[RPBE//rev-vdW-DF2] CHC(O)CHC(O)O(ads) on Rh(100) (remark: the same calculation in rev-vdW-DF2 missed its lab check): energy of formation from CH4(g), H2O(g) and H2(g) = 7.09 eV
[DFT-HSE06] Si, Cu interstitial, charge 0, spin 1/2, about Td symmetry, nucleus: Si with 4 Si at 2.36 to 2.39 Å and 1 Cu at 2.71 Å, 2.71 Å from the atom with the most spin, mean of 6 alike (remark: probably depends on the cell's size): net spin within the atom's Voronoi cell = 0.010 electrons, atomic s spin population ρ_s (PAW sphere) = 0.002 electrons, spin-up minus spin-down p occupation in the atom's PAW sphere = -0.001 electrons, d-orbital spin population in the atom's PAW sphere = 0.002 electrons
[RPBE//r²SCAN+rVV10] β-ZrF4(-111) slab, ligand transfer F* + SiBr4 → Br* + SiFBr3, which hands Br to a top Zr atom (originally bonded to 6 F), surface area of 1.80 nm² per cell (remark: not checked against measurements): E_ads before reaction (negative = bound) = 0.40 eV, ΔE_rxn (separated reactants → separated products) = -0.08 eV, reaction energy before product desorption, relative to the separated reactants = 0.28 eV, product desorption energy = -0.37 eV
[ωB97M-V//ωB97X-D3(BJ)] the gas-phase abstraction SiH(CH3)3 + CF3 → Si(CH3)3 + CHF3 (remark: this method missed its lab check on activation energies): doublet TS enthalpy relative to isolated reactants (T = 298 K) = 13.9 kJ mol⁻¹
[DFT-PBEsol] polar orthorhombic (Pca21) HfO2 with Al on 9.38% of the cation sites and V on 9.38% of the cation sites, stress-free, one Hf26Al3V3O64 SQS, monodomain, 1 = long axis, 3 = polarization direction with fluorite as the nonpolar reference (remark: not checked against measurements): piezoelectric coefficient e31 = -2.92 C/m², piezoelectric coefficient e32 = -1.89 C/m², piezoelectric coefficient e15 = -1.14 C/m², piezoelectric coefficient e24 = 0.57 C/m²
[a mean-field microkinetic model on rev-vdW-DF2 (worse than guessing on published processes)] thermal ALD of TiSi2 on Si-terminated C49-TiSi2(021) (axes a < c < b) from TiCpCl3, then SiH3N(CH3)2, doses: 10 Pa for 2 s then 100 Pa for 10 s, with 5 s purges (remark: this model missed its lab check; the model has no sink for the precursor's carbon, so any that stays limits growth; no growth of TiSi2, with solid SiC favoured; that may be false, as this functional puts deposition too far uphill): net Si deposition per ALD cycle at 300 °C = 0.00 atoms/nm², net Ti deposition per ALD cycle at 300 °C = 0.00 atoms/nm²
[DD-PBE0 on r²SCAN geometries] single interstitial Ru atom in a-GeSe, q = -1, midgap Fermi level, mean over the most stable site in each supercell (remark: not checked against measurements; a learned potential made the glass; charge or spin leaves the guest in some cells; an electronic state is unsure): solution energy relative to a free Ru atom = -6.42 eV
[LAK on r²SCAN geometries] a-InGaZnO (In:Ga:Zn = 1:4:1), H atom (neighbours Ga at 1.60 Å (which has 3 O), In at 2.06 Å (5 O); nearest O at 2.66 and 2.69 Å) at an O vacancy holding one H (charge 0; as H on metal; the missing O was bonded to 1 In and 2 Ga; nearest metals Ga at 1.7 Å, In at 2.2 Å, Ga at 2.9 Å, Ga at 3.2 Å and Ga at 3.6 Å) (remark: a learned potential made the glass; it may ionize in a larger cell; this form is never the stable one in HSE06): s contribution to the local spin moment in the PAW sphere = 0.001 electrons
[r²SCAN+rVV10] hydroxylated (101) face of α-cristobalite SiO2 with 4.9 OH nm⁻² present as single silanols, band of the Si-O stretch of OH bonded to Si (mixed with the bend of OH bonded to Si; motion of the slab's own bonds; 5 modes per cell) at the reacting site before the step O-H* + Ru(EtCp)(dmpd) → O-Ru(EtCp)* + Hdmpd (dmpd = 2,4-dimethylpentadienyl), in-plane cell area of 1.6 nm² (remark: such values missed their lab check in r2SCAN+rVV10): intensity-weighted mean harmonic frequency = 915 cm^-1, harmonic wavenumber ν̃ of the deuterated analogue (D instead of H) = 873 cm^-1
[RPBE//rev-vdW-DF2] RhCl2 on Al/Rh-terminated RhAl(110) in the presence of preadsorbed iodine (4.9 × 10¹⁴ atoms/cm²), slab area 1.01 × 10⁻¹⁴ cm² per cell (remark: the same calculation in rev-vdW-DF2 missed its lab check on clean surfaces): formation energy w.r.t. Rh(s) + HCl(g) + H2(g) = 0.38 eV, weakening of adsorption relative to the clean surface (positive if weaker) = 1.35 eV
[r²SCAN with semicore states] a-InGaZnO (In:Ga:Zn = 2:3:1), O atom (bonded to 4 In at 2.17 to 2.23 Å), pristine structure from quench run 7 (remark: such values missed their lab check; a learned potential made the glass): ¹⁷O quadrupole coupling C_Q (eQV_zz/h) = 1.06 MHz
[PBEsol ΔSCF on HSE06 geometries] bilayer of a-Al2O3 on top of a-InGa3Zn2O8, Zn atom (bonded to 3 O at 1.97 to 2.19 Å and 1 Ga at 2.39 Å; 1.9 Å from the defect's centre; 0.2 Å into the amorphous InGa3Zn2O8 from the interface) at an O vacancy (charge 0; 0.2 Å into the amorphous InGa3Zn2O8 from the interface) in a stack (remark: atoms' shifts narrowly missed their lab check; one small model of the interface): zinc 2p binding energy minus its average over the interior of the amorphous InGa3Zn2O8 lacking the defect = 0.42 eV, initial-state Zn 2p CLS vs. the mean line of the defect-free a-InGa3Zn2O8 interior = 0.87 eV, core-hole relaxation contribution to the Zn 2p chemical shift vs. the defect-free a-InGa3Zn2O8 interior average = -0.45 eV